{"compound": "H-transfer step from adsorbed C2H5 to the Cu(111) surface, C2H5* → C2H4* + H*", "method": "r2SCAN+rVV10//rev-vdW-DF2", "remark": "the same calculation in rev-vdW-DF2 missed its lab check", "Ea from the adsorbed reactant [eV]": 0.69}
{"compound": "CH3N(ads) on TiN(100) with N/Ti termination", "method": "r2SCAN+rVV10//rev-vdW-DF2", "remark": "the same calculation in rev-vdW-DF2 missed its lab check", "E_f [CH4(g)/NH3(g)/H2(g) reference] [eV]": 1.31}
{"compound": "Cu in place of one Si atom in the top plane of the Si-terminated Mo3Si(110) surface", "method": "rev-vdW-DF2", "remark": "this method missed its lab check on pure metals", "ΔE_sub (Cu from Cu(s), Si to Si(s)) [eV]": 1.76, "energy of segregation from the corresponding site 3.2 Å deep to this site (negative if favorable) [eV]": 0.38}
{"compound": "the reactant complex of the gas-phase protolysis Ti(N(CH3)2)4 + HCOOH → Ti(N(CH3)2)3(HCOO) + HN(CH3)2", "system": "singlet", "method": "ωB97X-D3(BJ)", "entropy difference ΔS vs. free reactants (298 K, 1 bar) [J/(mol K)]": -173.3, "Hirshfeld group charge Q of the atoms originating from the first reactant [e]": 0.12}
{"compound": "H2O(ads) → OH(ads) + H(ads) on Si-terminated PtSi(011) (axes b < a < c)", "method": "harmonic transition-state theory on r2SCAN+rVV10//rev-vdW-DF2", "remark": "the same calculation in rev-vdW-DF2 missed its lab check on barriers", "log10(k1/s⁻¹), forward step, T = 200 °C": 10.3, "log10(k1/s⁻¹), forward step, T = 300 °C": 10.6, "log10(k1/s⁻¹), forward step, T = 400 °C": 10.8, "log10 of the backward rate constant in site⁻¹ s⁻¹ at 300 °C and unit coverages": -5.8, "log10 of the probability of reaction per surface impingement from the gas at 300 °C": 0.0}
{"compound": "zinc-blende ZnTe", "system": "Cl incorporated on the Te sublattice (Cl_{Te})", "method": "HSE06", "remark": "this method missed its lab check", "highest stable defect charge state [e]": 1, "minimum stable charge state [e]": -1}
{"compound": "cleavage of the HfH3–H bond in gas-phase HfH4", "method": "PBE0-D3(BJ)//ωB97X-D3(BJ)", "remark": "not checked against measurements", "energy required to break the bond at T = 0 K [eV]": 3.23}
{"compound": "interstitial hydrogen in amorphous indium gallium oxide (In:Ga = 2:1)", "method": "r²SCAN", "remark": "a learned potential made the glass; not checked against measurements; in r2SCAN it would probably ionise first at some sites", "standard deviation of the easiest single hop's barrier height over sites, for H hopping from metal to metal in charge state -1 [eV]": 0.32}
{"compound": "cubic diamond (carbon)", "system": "C–N defect pair (C_{i}–N_{C}), energetically preferred configuration in each charge state", "method": "HSE06", "change in defect formation energy at -1.5% volumetric strain under hydrostatic deformation, charge state +1, Fermi level at the VBM [meV]": 430, "change in defect formation energy at +1.5% volumetric strain under hydrostatic deformation, charge state +1, Fermi level at the VBM [meV]": -418, "formation energy shift for q = +1 at EF = EV under -2% in-plane biaxial strain on (001), energetically preferred orientation [meV]": 457, "formation energy shift for q = +1 at EF = EV under +2% in-plane biaxial strain on (001), energetically preferred orientation [meV]": -1240, "E_form(ε = -1%) − E_form(ε = 0), uniaxial σ ∥ [110], q = +1, EF = EV, lowest-energy orientation [meV]": 112, "E_form(ε = +1%) − E_form(ε = 0), uniaxial σ ∥ [110], q = +1, EF = EV, lowest-energy orientation [meV]": -310}
{"compound": "acid dissociation [AuCl3(H2O)] ⇌ [AuCl3(OH)]⁻ + H⁺ in water", "method": "r2SCAN-D4/SMD//B3LYP-D4 with no outer waters and a literature proton hydration energy", "remark": "the same calculation in ωB97M-V/SMD missed its lab check; the method's mean absolute error on like measurements is 4.0 log units", "acid dissociation constant (pKa) at 25 °C": -3.8}
{"compound": "a-InGaZnO (In:Ga:Zn = 3:1:2)", "system": "Ga atom (bonded to 5 O; 2.79 Å from the defect) at interstitial H (charge +1; as a hydroxyl; nearest metals Zn at 2.2 Å, Ga at 2.5 Å, Ga at 2.8 Å, Zn at 2.8 Å and In at 3.0 Å)", "method": "r²SCAN", "remark": "not checked against measurements; a learned potential made the glass; without the cell's charged background, about 0.2 eV higher per unit of positive charge; with the core hole its sign may differ", "Ga 1s BE shift (initial state only) vs. mean Ga BE of the defect-free film [eV]": -0.30, "defect-induced initial-state shift in the Ga 1s binding energy of the same atom [eV]": 0.03}
{"compound": "a-Si3N4 slab terminated by NH2 (4.3 nm⁻²) and NH (4.3 nm⁻²)", "system": "reaction N-H* + MoCl5 → N-MoCl4* + HCl at a full inhibitor layer of octylphosphonic acid (bound by OctPO3H2 + NH2* → PC8H18O3* + NH3; 4.3 per nm²), less one molecule per cell,, in-plane cell area 1.16 nm², pressure of the gas 10 Pa", "method": "transition-state theory on optB88-vdW//r2SCAN+rVV10", "remark": "not checked against measurements; a higher saddle may lie on the way; from a constrained structure, not a true saddle; its edge-sharing tetrahedra may be unusually reactive; one patch of a glass that a learned potential made; the reference layer relaxed to a lower form; the slab has a lower form; with estimated vibrations", "log10 of the net rate per site in s⁻¹ at 250 °C, ignoring competing reactions": -30.6, "log10 of the net rate per site in s⁻¹ at 400 °C, ignoring competing reactions": -24.2, "log10 of the net rate per site in s⁻¹ at 550 °C, ignoring competing reactions": -20.2}
{"compound": "amorphous In-Ga-Zn oxide (In:Ga:Zn = 4:2:3)", "system": "O atom (bonded to 4 In; 2.97 Å from the defect) at interstitial H (charge +1; as a hydroxyl; nearest metals Zn at 2.5 Å, In at 2.6 Å, Ga at 2.6 Å, In at 3.3 Å and Ga at 3.4 Å)", "method": "r²SCAN", "remark": "such values missed their lab check; a learned potential made the glass; includes a lasting rearrangement of the glass", "nuclear quadrupole coupling constant C_Q of ¹⁷O [MHz]": 2.48, "electric-field-gradient (EFG) asymmetry η": 0.13}
{"compound": "D022 Al3Ti(112) with one adsorbed F atom per cell", "system": "110 Å² surface cell", "method": "PBEsol + Boltzmann transport", "remark": "the same calculation in r2SCAN missed its lab check on pure metals", "diffusivity of surface scattering, 1 - p (0 if perfectly specular)": 0.844, "surface-scattering contribution to the resistivity–thickness product per surface, thick-film limit, averaged over current directions [μΩ cm nm]": 21.29, "(ρ − ρ_bulk)·d per surface of a thick film, current parallel to [11-1] [μΩ cm nm]": 24.53, "(ρ − ρ_bulk)·d per surface of a thick film, current parallel to [1-10] [μΩ cm nm]": 18.06, "cross section for diffuse scattering per defect [Å²]": 14.3, "added resistivity × thickness versus the clean surface, scaled to one defect per nm² [μΩ cm nm]": 3.62}
{"compound": "bare cubic TaN(100), distorted", "system": "surface Ta atom (bonded to 5 N, and to Si of the adsorbate; 0.6 Å below the adsorbate-free surface's top heavy atom) beside reacted SiMe3Cl (split into C3H9Si (on Ta) and Cl (on Ta)), coverage 0.65 per nm²", "method": "r2SCAN ΔSCF on r2SCAN+rVV10 geometries", "remark": "its lab check passed, but had no case like this; the thin slab distorts; the surface is metastable, as it has a lower form; the slab is probably too thin, so it may be 0.4 eV off; its calibration, in a metal, may not carry over; other products may be lower", "Ta 4f7/2 binding energy (referenced to the Fermi level, calibrated to one measured line) [eV]": 23.69}
{"compound": "acid dissociation [Cu(OH)2(H2O)3] ⇌ [Cu(OH)3(H2O)2]⁻ + H⁺ in water", "method": "ωB97M-V/SMD//B3LYP-D4 with 12 explicit outer waters", "remark": "this method missed its lab check; the method's mean absolute error on like measurements is 1.6 log units", "acid dissociation constant (pKa) at 25 °C": 10.3, "ΔG°_rxn(25 °C) [kJ/mol]": 59.0}
{"compound": "polar dissociation of an isolated ZrF4(OH2) molecule to ZrF3(OH2)⁺ and F⁻ by electron impact", "method": "PBE0-D3(BJ)//ωB97X-D3(BJ)", "remark": "not checked against measurements", "thermochemical threshold at 0 K [eV]": 9.61}
{"compound": "*SiH3SiH2 → *SiH3 + *SiH2 on the Si-terminated (110) facet of Mo5Si3", "method": "optB88-vdW//rev-vdW-DF2", "remark": "the same calculation in rev-vdW-DF2 missed its lab check", "Ea from the adsorbed reactant [eV]": 0.62}
{"compound": "a-In-Zn-O (cation ratio In:Zn = 1:3)", "system": "pristine", "method": "r2SCAN ΔSCF", "remark": "such values missed their lab check; a learned potential made the glass", "change in the mean binding-energy difference O 1s less In 3d (relative to crystalline In2O3, mean over 4 quenched samples) [eV]": 0.02, "change in the mean binding-energy difference O 1s less In 3d (relative to crystalline In2O3, lowest of 4 quenched samples) [eV]": 0.01, "change in the mean binding-energy difference O 1s less In 3d (relative to crystalline In2O3, highest of 4 quenched samples) [eV]": 0.03, "1-standard-deviation spread of the change in the mean oxygen 1s minus indium 3d binding energy difference over 4 quenched samples [eV]": 0.01, "change in the mean binding-energy difference O 1s less Zn 2p (relative to crystalline ZnO, mean over 4 quenched samples) [eV]": -0.50, "change in the mean binding-energy difference O 1s less Zn 2p (relative to crystalline ZnO, lowest of 4 quenched samples) [eV]": -0.57}
{"compound": "an O vacancy near the interface of amorphous SiO2 on amorphous InGaZnO4 (model 2)", "system": "4.2 Å into the amorphous InGaZnO4 from interface 1, at a site bonded to 3 Ga", "method": "HSE06", "remark": "one site in one model; one charge is only metastable; the glass itself may hold the carrier; includes a wider rearrangement of the stack; not converged with the cell's size; a lower structure may be missing; this method missed its lab check", "thermodynamic charge-state transition energy (+2/+1) measured from the valence band top of amorphous InGaZnO4 [eV]": 3.33, "E_CBM(a-InGaZnO4) − ε(+2/+1) [eV]": -0.70, "thermodynamic charge-state transition energy (+2/+1) measured from the valence band top of amorphous SiO2 [eV]": 4.78, "E_CBM(a-SiO2) − ε(+2/+1) [eV]": 2.69, "thermodynamic charge-state transition energy (+2/0) measured from the valence band top of amorphous InGaZnO4 [eV]": 2.75, "E_CBM(a-InGaZnO4) − ε(+2/0) [eV]": -0.13}
{"compound": "Si dangling bond (two Si and one O back bonds) near the interface of HfO2 on Si(001) with a SiO2 interlayer", "system": "0.5 Å into the Si from interface 4, the lower (001) face of Si against SiO2, total charge 0, reaction: Si-H + H2O → Si-OH + H2", "method": "HISS", "remark": "one path at one site in one model; the products have a lower arrangement; not checked against measurements", "FS energy vs. lone neutral passivated center and H2O(g) [eV]": -0.23}
{"compound": "Al3Sc (scandium trialuminide)", "space_group": "Pm-3m", "system": "H at an interstitial site (H_{i}), additional low-lying site, H in 6-fold Al coordination, offset by 2.04 Å from the nearest unrelaxed Al position", "method": "r²SCAN", "H Bader charge [e]": -1.35, "Bader atomic volume of hydrogen [Å3]": 7.9}
{"compound": "TiO2(101) (anatase, clean surface)", "system": "ordered monolayer of the alcohol C12H26O (R-OH → RO* + H*, R = dodecyl, H* on a surface anion)", "method": "BEEF-vdW on rev-vdW-DF2 geometries", "remark": "this kind of calculation missed its lab check; at one density or more, protons moved, so the layer isn't quite the equation's product", "surface density that minimises the energy per adsorbed molecule (2.58, 3.45 and 5.17 compared) [molecules/nm²]": 3.45}
{"compound": "periclase (magnesium monoxide)", "system": "vacancy–N defect pair (Va_{O}–N_{O}), energetically preferred configuration in each charge state", "method": "r²SCAN", "remark": "the supercell may bias an open shell's anisotropy; not checked against measurements", "minimum principal component of the elastic dipole tensor for q = 0 (positive = expansive) [eV]": 4.7, "middle principal value of the elastic dipole tensor Pij at q = 0 (positive = expands the crystal) [eV]": 6.3, "largest eigenvalue of the defect force-dipole tensor at charge 0 (positive when the defect expands the lattice) [eV]": 6.6}
{"compound": "the gas-phase reaction InH2(CF3) → InH2 + CF3", "method": "PBE0-D3(BJ)", "In-L bond length in the reactant (L = leaving ligand, bound through C) [angstrom]": 2.229, "Wiberg-Mayer bond order to the leaving group (total)": 0.76, "relaxed force constant of the bond that breaks [N/m]": 165, "sum of Bader atomic charges over the leaving ligand in the reactant [e]": -0.52, "electronic dissociation energy with fragments kept at their geometries in the reactant [kJ/mol]": 286}
{"compound": "a Si vacancy near the interface of HfO2 on Si(001)", "system": "8.5 Å into the Si from interface 1, the upper (001) face of Si against HfO2, at a site bonded to 4 Si", "method": "HISS", "remark": "one site in one model; one charge is only metastable; the same calculation in HSE06 missed its lab check", "ε(+2/+1) − E_VBM, Si [eV]": -0.08}
{"compound": "reaction Co(Me-amd)2(g) + Al(CH3)3(g) → CoAl(s) + 2 CH3CN(g) + 5/2 C2H4(g) + 2 HCN(g) + 9/2 H2(g)", "system": "Me-amd: N,N'-dimethylacetamidinate", "method": "rev-vdW-DF2", "remark": "this method missed its lab check, putting depositions too far uphill", "E_elec(products) − E_elec(reactants) [eV]": 5.25, "thermodynamic driving force as ΔG of reaction at 200 °C, each gas at 1 bar [eV]": -1.47, "thermodynamic driving force as ΔG of reaction at 300 °C, each gas at 1 bar [eV]": -2.62, "thermodynamic driving force as ΔG of reaction at 400 °C, each gas at 1 bar [eV]": -3.77}
{"compound": "SiH2 on the Si-terminated (10-12) surface of NbSi2", "method": "rev-vdW-DF2", "nearest-neighbour distance from adsorbate Si to surface Si [angstrom]": 2.52, "shortest Si–Nb bond length between adsorbate and surface [angstrom]": 2.57, "shortest H–Nb bond length between adsorbate and surface [angstrom]": 1.92, "largest Si-H bond length inside the adsorbate [angstrom]": 1.72}
{"compound": "amorphous SiO2 surface with an OH density of 4.1 nm⁻²", "system": "tetrakis(dimethylamido)hafnium adsorbed on a full inhibitor layer of trimethoxy(propyl)silane (bound by Si(nPr)(OMe)3 + H* → SiC5H13O2* + CH4O; 2.8 per nm²), lateral cell area: 1.45 nm²", "method": "ωB97M-V//r2SCAN+rVV10", "remark": "not checked against measurements; one patch of a glass that a learned potential made; the slab has a lower form", "adsorption energy for molecular (undissociated) adsorption, negative if favourable [eV]": -0.76}
{"compound": "gas-phase dissociative electron attachment e⁻ + GeMe3(vinyl) → GeMe2(vinyl) + CH3⁻", "method": "B2GP-PLYP-D3(BJ)//ωB97X-D3(BJ)", "remark": "not checked against measurements", "thermochemical threshold at 0 K [eV]": 3.39}
{"compound": "(10-10)-cut slab of B4 (wurtzite, P63mc) GaN with 6 cationic layers and vacuum on both sides", "system": "double-sided adsorption, 5 H2O per side per (2×1) cell of 33 Å²", "method": "r2SCAN+rVV10", "remark": "not checked against measurements; some molecules are loosely bound and turn easily; sensitive to the arrangement of H; the k-mesh can miss a band edge", "electron affinity (EA) based on the bulk conduction band edge, averaged over the top and bottom surfaces [eV]": 4.68}
{"compound": "a-InGaZnO (In:Ga:Zn = 1:1:2)", "system": "Zn atom (neighbours O at 1.97, 1.98 and 2.01 Å; nearest metal Zn at 2.74 Å; 1.86 Å from the defect) with the most spin in its sphere at an O vacancy (charge +1; the missing O was bonded to 1 In, 1 Ga and 2 Zn; nearest metals Zn at 1.9 Å, Zn at 1.9 Å, In at 2.2 Å, Ga at 2.9 Å and Ga at 3.6 Å)", "method": "r²SCAN", "remark": "not checked against measurements; a learned potential made the glass; it may ionize in a larger cell; the isotropic part lacks core polarization; this form is never the stable one in HSE06", "Fermi contact term a_iso for ⁶⁷Zn [MHz]": 241, "smallest-magnitude principal value of the ⁶⁷Zn hyperfine tensor [MHz]": 230, "principal ⁶⁷Zn hyperfine coupling constant of intermediate magnitude [MHz]": 234, "⁶⁷Zn hyperfine principal value (largest in magnitude) [MHz]": 258}